ordered Ga$_{0.25}$Al$_{0.75}$P (No. 215), K interstitial (K$_{\mathrm{i}}$), chemically ordered alloy / HSE06 + a hydrogenic model with r2SCAN's band mass (remark: a lower state may be missing; this method missed its lab check) / transition level above valence band (+1/0): 2.16 eV / transition level below conduction band (+1/0): 0.15 eV
Ni interstitial in a-HfAl$_2$O$_5$, cell average, taking the minimum-energy configuration from each cell / PBEsol on r2SCAN geometries (remark: not checked against measurements; a learned potential made the glass) / transition level above valence band (+3/+2): 0.62 eV / transition level above valence band (+2/+1): 1.75 eV / transition level above valence band (+1/0): 2.27 eV / transition level above valence band (0/-1): 3.60 eV
cadmium sulfide (No. 216), brittle cleavage parallel to the (110) crystallographic plane, cleavage across an interplanar gap of 2.08 Å, exposing Cd and S atoms on each side / r2SCAN+rVV10 on r2SCAN geometries (remark: not checked against measurements) / relaxed work of separation (both faces together, in the 1×1 cell): 1.161 J/m² / rigid work of separation (both faces together, unrelaxed): 1.691 J/m² / peak traction (in rigid separation, estimated at r2SCAN's peak opening): 10.6 GPa
hafnium silicate (No. 141), Co substituting for Hf (Co$_{\mathrm{Hf}}$), charge 0, spin 5/2, about Cs symmetry, nucleus: O with 1 Si at 1.62 Å, 1 Co at 2.10 Å and 1 Hf at 2.10 Å, 2.1 Å from the atom with the most spin, mean of 2 alike / r2SCAN on HSE06 geometries (remark: in a test radical the isotropic part was over 25% off the all-electron value) / isotropic ¹⁷O hyperfine coupling a: -12.2 MHz / axial ¹⁷O hyperfine coupling b (A∥ = a + 2b): -5.34 MHz